DFT results

compound; case; theory; remark; result
(111) surface of TiN with a full NH overlayer where the next nitrogen layer would lie; "S atom (in CH3O3S, which has no bond to the surface; bonded to 3 O and C) of reacted MeSO3H (split into CH3O3S (with no bond to the surface) and H (on N)), adsorbed at an areal density of 1.08/nm²"; r²SCAN ΔSCF on r²SCAN+rVV10 geometries; "not checked against measurements; an idealized termination; other products may be lower; the hole is probably overscreened in this small cell"; "core-level S 2p3/2 binding-energy shift (relative to S bonded to 3 O and C in gaseous MeSO3H, after adding the adsorbate-free surface's work function) -4.44 eV; final-state (screening) part of the S 2p3/2 shift (relative to S bonded to 3 O and C in gaseous MeSO3H, after adding the adsorbate-free surface's work function) -1.58 eV"
(0001)-oriented wurtzite-phase ZnO, surface-hydroxylated to 5.6 bridging OH groups/nm²; "S atom (bonded to H and C, and to Zn of the surface; donating an H bond to O) of intact adsorbed EtSH, adsorbed at an areal density of 0.92/nm²"; r²SCAN ΔSCF on r²SCAN+rVV10 geometries; "not checked against measurements; the slab has an unscreened polarization field; at best metastable, as a reacted form is lower; a bond of the surface opens"; "S 2p3/2 BE shift from S bonded to H and C in ethyl mercaptan vapor -1.85 eV; initial-state part of the S 2p3/2 shift (relative to S bonded to H and C in gaseous EtSH) -0.02 eV; final-state (screening) part of the S 2p3/2 shift (relative to S bonded to H and C in gaseous EtSH) -1.83 eV"